Computed values

According to PBE+D3, InGa2N3 (I-4m2) (+2% biaxial strain in the (001) plane, other dimensions held) has a calculated smallest direct gap of 0.589 eV.